DFT results

VGa$_{3}$O$_{7}$ (R3m) ((11-20)-plane biaxial strain: +2%, cell clamped out of plane) was studied in PBEsol, where its static relative permittivity equals 10.9.
GeSnO$_{3}$ (R-3c) was studied in PBEsol, where its atomic volume equals 12.4 Å³/atom.
CuAuPd (I4mm) was studied in PBEsol, where its Debye temperature from elastic constants equals 243.3 K.
MgLiCsO$_{2}$ (C2/m) was studied in MACE-MPA-0+D3(BJ) (machine-learned potential), where its atomic volume equals 15.2 Å³/atom.